We ran rev-vdW-DF2 on an ordered monolayer of the amine C4H11N (R-NH2 → RNH2*, R = butyl) on pristine (111) facet of Ni (packing density 4.81 molecules/nm², 1 per supercell) (remark: not checked against measurements; uncertain by about 0.2 μB) and found that its adsorption-induced change in the spin magnetic moment of the ferromagnetic slab is -0.2 μB per molecule.